Computed values

| compound | symmetry | case | theory | remark | result |
|---|---|---|---|---|---|
| GaAl3N4 | Cm | - | PBE | - | mean interatomic distance between gallium and its 4 nearest neighbouring atoms 1.958 Å |
| AsP | - | neutral As-on-P antisite (site 3 of 3) in a sheet, 36-atom cell | PBE | - | CBM depth below vacuum 3.94 eV |
| SnGeSi14 | P-42m | - | PBE | - | calculated largest Eg near the Fermi energy 0.336 eV; calculated energy separation between the highest filled and lowest empty states 0.336 eV |
| MgZnI4 | P2/m | - | PBEsol+D3(BJ) | - | calculated Eg 2.14 eV |
| cubic diamond (C) | - | (111) facet, d_slab = 10.3 Å, hydrogen termination | PBE0@PBE | - | ionization potential 4.50 eV |
| WTeSe | C2/m | freestanding sheet, 2 ML | HSE06@PBE | - | ionization potential 4.84 eV |
| marcasite-type RuAs2 (100) | - | film thickness 10.9 Å | PBEsol | - | work function Φ 4.82 eV |
| Fe4Co6Mn5Ni | Fmmm | - | PBE | doubtful | density of electronic states g(E) within roughly 0.4 eV on either side of the Fermi level 1.134 states/eV per atom; spin polarization P close to the Fermi level -16.94 %; largest local magnetic moment (spin contribution) 2.522 μB; ΔE_mix vs. Pmmm Fe2Co3Ni3 and Pmmm Fe2Co3Mn3 -3.365 meV/atom |
| MoN | P31c | neutral O interstitial, 48-atom cell | r2SCAN | - | density of electronic states g(E) within roughly 0.4 eV on either side of the Fermi level 0.342 states/eV per atom |
| Ba3GaN3 (0001) | P6_3/m | film thickness 14.2 Å | PET-MAD-S 1.6 (machine-learned potential) | - | surface energy 0.48 J m-2 |
| TaNb2BiO10 | Amm2 | - | LAK | - | calculated largest Eg near the Fermi energy 1.604 eV; calculated energy separation between the highest filled and lowest empty states 1.604 eV |
| HfZr2W3N6 | P3 | - | rSCAN | doubtful: it includes the strain energy of another functional's geometry | ΔE_mix vs. P-6 HfWN2 and P-6 ZrWN2 -0.630 meV/atom |
| InSb | - | film with its surfaces parallel to the (110) planes, ≈9 Å thick, Sb → As substitution at the outermost Sb sites | PBE+D2 | - | ionization potential 4.72 eV |
| W3Te5Se | - | freestanding sheet | PBEsol | doubtful | ionization potential 4.72 eV |
| CeCu2SiGe | I4mm | - | r2SCAN | doubtful | volume per atom 17.0 A^3/atom |
| GaAlN2 | P3m1 | (11-20) surface, 7.9 Å film | PBE | - | CBM depth below vacuum 3.48 eV |